First-principles data

## an O vacancy with added 2 H near the interface of amorphous HfO2 on amorphous In2O3, 2.4 Å into the amorphous In2O3 from interface 1
r²SCAN results
remark: one site in one model; a lower structure may be missing; the passivant doesn't stay bonded at the defect; a nearby site is lower; a lower state of another sort isn't counted; not checked against measurements
energy change on passivation, atoms exchanged with H₂ molecules, Fermi level at midgap of amorphous In₂O₃ (negative if exothermic): -2.27 eV

## a-TiO₂ (4.1 OH/nm²), trimethoxy(propyl)silane adsorbed, cell footprint 1.46 nm², gas pressure set to 10 Pa
transition-state theory on rev-vdW-DF2//r2SCAN+rVV10 results
remark: not checked against measurements; one patch of a glass that a learned potential made
log10 of the equilibrium fractional coverage by the intact molecule at 250 °C, ignoring reactions: -6.0

## adsorbed layer of bromine atoms on the Si termination of hexagonal-phase MoSi₂(101̄1), 1.07 nm² of surface per periodic cell
RPBE//rev-vdW-DF2 results
remark: not checked against measurements; the surface itself rearranges; may be far too high, as forms that rebuild the surface were set aside
E_form per adsorbate (mean, 11.2 nm⁻², Br₂(g) reference): -0.57 eV

## isolated neutral Nb–Hf atom pair, lowest electronic state found, head-on collision, vs. center-of-mass energy
scalar-relativistic r2SCAN results
remark: not checked against measurements
r_min(E = 300 eV): 0.931 angstrom
r_min(E = 1000 eV): 0.699 angstrom
r_min(E = 3000 eV): 0.517 angstrom

## amorphous InGaZnO4 of low density (4.75 g/cm³), O atom (of a hydroxyl; neighbours In at 2.08 Å (which has 4 O), In at 2.18 Å (6 O); H at 0.977 Å; 0.98 Å from the defect) at interstitial H (charge -1; as a hydroxyl; nearest metals In at 2.6 Å, Zn at 2.7 Å, In at 2.7 Å, Ga at 3.0 Å and Ga at 3.1 Å)
r²SCAN results
remark: such values missed their lab check; a learned potential made the glass; metals trap two of the electrons, and in HSE06 such forms are almost never as stable as charge +1; the sign means little, as η is near 1
C_Q(¹⁷O): -5.98 MHz
η_Q: 0.96

## Ga₂O₃ in the amorphous state, O atom (bonded to 3 Ga at 1.87 to 2.15 Å), sample 2, generated by quenching, no defect introduced
LAK on r2SCAN geometries results
remark: such values missed their lab check; a learned potential made the glass
C_Q(¹⁷O): 4.72 MHz

## the gas-phase silylation WH2Cp2 + SiH4 → WH2(SiH3)Cp + CpH
ωB97M-V//ωB97X-D3(BJ) results
remark: not checked against measurements; a ground state's spin is unsure; strong spin-orbit coupling is left out
enthalpy change from reactants to products at 298 K: 300.4 kJ mol⁻¹
Gibbs free energy of reaction at 100 °C and 1 bar: 268.6 kJ mol⁻¹
Gibbs free energy of reaction at 200 °C and 1 bar: 260.1 kJ mol⁻¹
Gibbs free energy of reaction at 300 °C and 1 bar: 251.4 kJ mol⁻¹
Gibbs free energy of reaction at 400 °C and 1 bar: 242.8 kJ mol⁻¹

## InMe3 adsorbed on α-quartz SiO2(0001) with 9.7 geminal silanols per nm², molecular adsorbate, areal density 0.70 nm⁻²
r2SCAN+rVV10 results
surface distortion energy: 0.25 eV
energy cost of distorting the adsorbate from its free geometry to its adsorbed geometry: 0.07 eV
interaction energy of the deformed adsorbate and surface: -1.11 eV
non-local van der Waals contribution to the adsorption energy: -0.35 eV

## N on O's site in amorphous In-Ga oxide (In:Ga = 1:1), at an O site originally bonded to Ga at 1.84 Å, Ga at 1.85 Å, In at 2.18 Å, Fermi level at the conduction band minimum, against ½N2 and ½O2
HSE06 (relaxed in HSE06) results
remark: a learned potential made the glass; not checked against measurements, and a related check on crystals missed; one site in one model
formation energy in charge state +1: 6.27 eV
formation energy in charge state 0: 4.69 eV
formation energy in charge state -1: 3.58 eV

## EtSH adsorbed on bare C54-TiSi2(001), molecular adsorbate, areal density 0.64 nm⁻²
rev-vdW-DF2 results
remark: not checked against measurements; the thin slab distorts; the surface is metastable, as it has a lower form
ΔE_ads (negative means binding): -1.17 eV

## β-Si₃N₄, vacant Si site (VSi), charge -1, spin 1/2, about C1 symmetry, nucleus: N with 2 Si at 1.63 Å, 3.18 Å from the atom with the most spin
HSE results
p-projected spin magnetization within the atom's PAW sphere: 0.018 electrons

## polar Pca2_1 ZrO₂(001) slab between the (110) faces of two tantalum electrodes shorted together, 8 cation planes thick, bcc Ta strained to fit the film, abrupt single-domain model, polarization counted from cubic fluorite, planes counted from the interface that the polarization points away from
r2SCAN+rVV10 results
remark: not checked against measurements
layer-resolved out-of-plane cation–anion polar shift (cation layer 2): 0.29 angstrom
layer-resolved out-of-plane cation–anion polar shift (cation layer 3): 0.30 angstrom
layer-resolved out-of-plane cation–anion polar shift (cation layer 4): 0.31 angstrom
layer-resolved out-of-plane cation–anion polar shift (cation layer 5): 0.31 angstrom
layer-resolved out-of-plane cation–anion polar shift (cation layer 6): 0.32 angstrom
layer-resolved out-of-plane cation–anion polar shift (cation layer 7): 0.33 angstrom